First-principles data

We ran r2SCAN+rVV10 on the Mössbauer hyperfine parameters of 121Sb in Ca2Zr2BiSb [No. 99] and found that its Sb Mössbauer isomer shift with respect to InSb is 1.97 mm/s, its Sb quadrupole coupling constant is -0.27 mm/s, its Vzz(Sb) is 0.62 ×10²¹ V/m² and its antimony electric field gradient (EFG) asymmetry parameter is 0.00.

We ran r2SCAN meta-GGA on the Mössbauer hyperfine parameters of 121Sb in SrIrSb [No. 62] and found that its Sb Mössbauer isomer shift with respect to InSb is 1.65 mm/s, its Sb quadrupole coupling constant is -3.21 mm/s, its Vzz(Sb) is 7.32 ×10²¹ V/m² and its antimony electric field gradient (EFG) asymmetry parameter is 0.21.

When the Mössbauer hyperfine parameters of 121Sb in Rb5SbO4Cl2 [No. 38] is calculated with r2SCAN+rVV10, the Sb Mössbauer isomer shift with respect to InSb is 6.10 mm/s, the Sb quadrupole coupling constant is 1.07 mm/s, the Vzz(Sb) is -2.44 ×10²¹ V/m² and the antimony electric field gradient (EFG) asymmetry parameter is 0.37.

We ran r2SCAN meta-GGA on the 121Sb Mössbauer spectrum of Ca3Pt8Sb [R3m] and found that its Sb Mössbauer isomer shift with respect to InSb is -2.42 mm/s, its Sb quadrupole coupling constant is -0.52 mm/s, its Vzz(Sb) is 1.19 ×10²¹ V/m² and its antimony electric field gradient (EFG) asymmetry parameter is 0.00.